Simulation summary

- a-In-Ga-O (cation ratio In:Ga = 3:1), In atom (bonded to 5 O and 1 H; to 5 O without the defect; 1.94 Å from the defect) at interstitial H (charge -1; as H on metal; nearest metals In at 1.8 Å, In at 1.9 Å, Ga at 2.8 Å, In at 3.1 Å and In at 3.4 Å): LAK on r²SCAN geometries (remark: such values missed their lab check, which had only other elements; a learned potential made the glass; usually not the lowest form at this charge) quadrupole coupling C_Q of ¹¹⁵In 133 MHz
- a Si dangling bond (backed by two Si and one Ge) near the interface of HfO2/SiO2 on Si0.75Ge0.25(001) strained to Si, 0.4 Å into the Si0.75Ge0.25 from interface 1, the upper (001) face of Si0.75Ge0.25 against SiO2, total charge -1, reaction: Si-H + H in a bond of the channel → bare Si + H2: r2SCAN (remark: one path at one site in one model; the bonds that change differ from those named; only H's modes are counted; the same calculation in HSE06 missed its lab check) zero-point correction to the forward barrier (with hydrogen) -0.129 eV, zero-point correction to the forward barrier (with deuterium) -0.091 eV, zero-point correction to the reverse barrier (with hydrogen) -0.091 eV, zero-point correction to the reverse barrier (with deuterium) -0.064 eV, zero-point correction to the reaction energy (with hydrogen) -0.038 eV, zero-point correction to the reaction energy (with deuterium) -0.027 eV
- InGaZnO₄ in a low-density amorphous state at 4.75 g/cm³, O atom (neighbours Zn at 1.96 Å (which has 4 O), In at 2.28 Å (5 O), In at 2.30 Å (6 O), In at 2.31 Å (3 O); 3.04 Å from the defect) at an O vacancy with one H 3.0 Å away (charge -1; as H on metal; the missing O was bonded to 2 In and 1 Zn; the metals nearest to the vacant site are In at 1.4 Å, In at 2.4 Å, Zn at 2.6 Å, Ga at 3.1 Å and In at 3.7 Å): r²SCAN ΔSCF (remark: not checked against measurements; a learned potential made the glass; metals trap two of the electrons, and in HSE06 such forms are almost never as stable as charge +1; without the cell's charged background, about 0.2 eV higher per unit of positive charge) core-level O 1s binding-energy shift (relative to its element's mean in the defect-free film) -0.84 eV
- α-Ge, N–In defect pair (NGe–InGe), at the measured lattice, charge 0, atom: N with 3 Ge at 2.06 Å and 1 In at 2.34 Å, part of the defect: r2SCAN Bader charge of N (ground state) -1.35 e
- zinc-blende GaP (F-43m), Rh on Ga's site, net spin 3 μB at charge -1 and 2 μB at charge -2: HSE06 transition level above valence band (-1/-2) 1.79 eV, transition level below conduction band (-1/-2) 0.47 eV
- Ta₂C (P3̄m1), solute Li atoms, Δμ_i ≤ 0 and vacancy E_f ≥ 0 as the only bounds on the rich limits, no limits from other compounds: r2SCAN (remark: not checked against measurements) equilibrium activation energy of diffusion as an interstitial, from its most stable site (Ta-rich) 3.35 eV, equilibrium activation energy of diffusion as an interstitial, from its most stable site (C-rich) 4.45 eV
- bare α-quartz SiO2(0001), closed by siloxane bridges, etch step (*O)3SiF + HF(g) → (*O)2SiF2 + *OH (HF breaking the Si-O back bond; once the site has reacted with 1 HF), 1.44 nm² cell: r²SCAN+rVV10 length of the new Si-F bond in the product 1.57 Å, length of the new O-H bond in the product 0.96 Å
- (1̄11)-oriented monoclinic HfO₂ after surface hydroxylation (2.3 × 10¹⁴ terminal and 2.3 × 10¹⁴ bridging OH groups/cm²), V atom (in C6H14O3V; bonded to 3 O, and to 2 O of the surface) of the adsorbed product of the step O-H* + VO(OiPr)3 → O-VO(OiPr)2* + iPrOH, adsorbate coverage of 0.76 per nm²: r²SCAN+rVV10 (remark: the product may have lower forms) shortest bond length V-O 1.59 Å, longest bond length V-O 1.89 Å, shortest bond length V-O (to the surface) 1.72 Å, longest bond length V-O (to the surface) 2.17 Å, height above the adsorbate-free surface's top heavy atom 0.7 Å
- antipolar orthorhombic (Pbca) HfO2 with Pr on 12.5% of the cation sites and compensating vacancies on 3.12% of the O sites, stress-free, one quasi-random Hf28Pr4O62 cell: HSE06 on r²SCAN+rVV10 geometries (remark: not checked against measurements; 4f levels left out) calculated band gap (counting any defect levels) 5.61 eV
- orthorhombic (Pca2_1) ZrO₂(001) ferroelectric capacitor with W(110) electrodes at zero bias, 8 cation planes thick, bcc W strained to fit the film, abrupt single-domain model, polarization counted from cubic fluorite, with 1 O added for each outermost cation at its top interface, polarized toward the top interface: TASK on r²SCAN+rVV10 geometries (remark: the same calculation in HSE06 missed its lab check) electron barrier (interface that the polarization points away from) 1.81 eV, electron barrier (interface that the polarization points toward) 1.60 eV, hole barrier (interface that the polarization points away from) 3.31 eV, hole barrier (interface that the polarization points toward) 3.52 eV
- amorphous Ga-Zn oxide (Ga:Zn = 1:1), O atom (bonded to 2 Ga and 1 Zn; 3.18 Å from the defect) at interstitial H (charge +1; as a hydroxyl; nearest metals Ga at 2.4 Å, Zn at 2.5 Å, Ga at 2.6 Å, Zn at 3.1 Å and Zn at 3.1 Å): r2SCAN (remark: not checked against measurements; a learned potential made the glass; includes a lasting rearrangement of the glass; without the cell's charged background, about 0.2 eV higher per unit of positive charge; with the core hole its sign may differ) initial-state O 1s binding-energy shift (relative to its element's mean in the defect-free film) 0.20 eV, initial-state O 1s binding-energy shift (relative to the same atom without the defect) 0.28 eV
- Nb-doped β-Ga₂O₃ (C2/m, 1.67% of Ga sites substituted, 6.3×10²⁰ cm⁻³), neutral dopant in a periodic supercell, site coordinated by 6 O, undoped r2SCAN lattice parameters, C_s site symmetry, without SOC: TASK on r²SCAN geometries (remark: the same calculation in HSE06 missed its lab check; dopant states pin the Fermi level, so the carrier count is an estimate) rise of the absorption edge (undoped host with as many electrons in rigid bands) 0.507 eV, optical effective mass (undoped host with as many electrons in rigid bands) 0.365 m_e, unscreened plasma energy (undoped host with as many electrons in rigid bands) 1.07 eV
- W2C (P-31m), interstitial Li: optB86b-vdW on r²SCAN geometries (remark: not checked against measurements) solution energy (against bulk Li) 2.62 eV
- IrSi (Pnma), Li interstitial defect (Liᵢ): PBEsol on r²SCAN geometries (remark: not checked against measurements) solution energy (against bulk Li) 0.51 eV
- amorphous indium aluminum zinc oxide (In:Al:Zn = 3:1:2 in atomic ratio) with interstitial hydrogen, number of atoms: 154, sample index: 2, Fermi level: CBM, reference: ½H₂: HSE06 (relaxed in HSE06) (remark: a learned potential made the glass; not checked against measurements) formation energy at the most stable site (charge +1) -1.22 eV, formation energy at the most stable site (charge -1, counting only the hydride at -1) 0.57 eV
- α-In₂Se₃-type monolayer of AlInSe₃ (Se-Al-Se-In-Se from the bottom), reversed form, fourfold metal above, in the cell of the polar form with fourfold metal below: PBEsol (remark: not checked against measurements) valence band maximum relative to the vacuum above -5.259 eV, conduction band minimum relative to the vacuum above -3.886 eV